Calculated properties

When SnWO5 (C2) (+1% uniaxial strain along [010]) is calculated with HSE06, the theoretical band gap is 3.8 eV.
When elpasolite Cs2NaYBr6 ((001) plane strained biaxially by -0.8%) is calculated with PBE0@PBE, the theoretical band gap is 6.4 eV.
When Y3Sc3Al2N8 (R3m, rhombohedral) (under uniaxial strain of -0.75% in the [1-100] direction) is calculated with PBEsol (remark: doubtful: the gap is so narrow that the bands may be crossed or inverted), the theoretical band gap is 0.0 eV.
When SeO3 (P-42_1c, tetragonal) (at p = 2 GPa) is calculated with SCAN+rVV10, the theoretical band gap is 2.8 eV.
When AlGa4NP4 (P1, triclinic) ((001) plane strained biaxially by -1.6%) is calculated with AK13, the theoretical band gap is 2.4 eV.
We ran HSE06 on SrCuSb (P6_3/mmc, hexagonal) (lattice fixed to that of CaCuSb) and found that its theoretical band gap is 0.3 eV.
We ran HSE06 on Ac2O3 (P-3m1, trigonal) ((0001) plane strained biaxially by -3%) and found that its theoretical band gap is 4.9 eV.
We ran PBEsol+SOC on ordered Zr0.5Ti0.5GeSe (P4mm, tetragonal) and found that its theoretical band gap is 0.0 eV.